Calculated properties

Calculations on rhombohedral Ni3 Pt1 Sr2 (space group R-3m, no. 166) with BLYP yield a DOS near EF (about ±0.2 eV) of 0.800 states/eV per atom.
Calculations on trigonal C1 Pb2 Si1 (space group P3m1, no. 156) with HSE06 hybrid DFT yield a DOS near EF (about ±0.2 eV) of 0.333 states/eV per atom.
With DFT (PBEsol), we obtain for trigonal Ag1 Al2 Au2 La1 (space group P-3m1, no. 164) a DOS near EF (about ±0.2 eV) of 0.510 states/eV per atom, a G_VRH of 42.05 GPa, a polycrystalline Young's modulus (Hill) of 110.6 GPa, an elastic stiffness c11 of 179.4 GPa, an elastic stiffness c12 of 85.52 GPa and an elastic stiffness c13 of 67.29 GPa.
Calculations on orthorhombic Au1 In1 Sn1 (space group Ima2, no. 46) with DFT (PBEsol) yield a DOS near EF (about ±0.2 eV) of 0.422 states/eV per atom.
With DFT-LDA, we obtain for Sr2ZnCd3Sn2Si2 (space group C2) a DOS near EF (about ±0.2 eV) of 0.277 states/eV per atom.
Calculations on orthorhombic Mo2 Nb1 Si6 (space group C222, no. 21) with sX-LDA yield a DOS near EF (about ±0.2 eV) of 0.245 states/eV per atom.
With HSE06 hybrid DFT, we obtain for trigonal C3 Ta1 Ti1 W1 (space group P3m1, no. 156) a DOS near EF (about ±0.2 eV) of 0.261 states/eV per atom.
Calculations on hexagonal Fe1 Sb1 V1 (space group P63/mmc, no. 194) (uniaxial [1-100] strain of +3%, laterally clamped) with HSE06 hybrid DFT yield a DOS near EF (about ±0.2 eV) of 0.411 states/eV per atom.